PET-OMat-S (machine-learned potential) run on white tin (Sn), +1% biaxial strain parallel to (110), zero out-of-plane strain finished: elastic strain energy = 1.752 meV per atom, average in-plane stress (tensile positive) = 0.948 GPa
DFT-PBEsol run on chalcopyrite CuBSe₂ finished: cell volume per atom = 17 Å³ per atom
DFT-r2SCAN run on YCuCr₃O₈ (P3m1, #156) finished: max. atomic spin moment ms = 2.480 μB
DFT-PBEsol run on Sc₂InAlO₆ (P-6m2, #187), lattice parameters set to Sc₂GaAlO₆ values (remark: doubtful) finished: directional harmonic mean hole mass ⟨1/mh*⟩⁻¹ = 1.349 m0
DFT-PBE run on PtSe₂, 2D slab, uniaxially strained in-plane by -1.2%, normal to a shortest lattice vector finished: ionization potential = 5.6 eV
MACE-MPA-0 (machine-learned potential) run on Cu₂ScGaO₄ (P-3m1, #164) finished: lowest optical phonon frequency at Γ (imaginary shown as negative) = 51.17 cm⁻¹
DFT-PBEsol run on Hg₂AuBi (F-43m, #216) finished: cell volume per atom = 23 Å³ per atom
EAM (force field) run on PdPt2Ni (Pmmm) finished: cell volume per atom = 14 Å³ per atom
PBE+U run on Ag2NiGeO4 (Pmm2), +2% biaxial strain in the (001) plane finished: net magnetic moment μ = 0.2 μ_B/atom
PET-OMat-S (machine-learned potential) run on Hg₅Zn₃SSe₇ (R3m, #160) finished: cell volume per atom = 28 Å³ per atom
PBE+D3(BJ) run on LiAlSi₂N₄ (I-4, #82) (remark: doubtful) finished: directional harmonic mean hole mass ⟨1/mh*⟩⁻¹ = 2.371 m0
DFT-PBE run on MgZnSe2 (P3m1), +0.8% biaxial strain in the (0001) plane finished: cell volume per atom = 25 Å³ per atom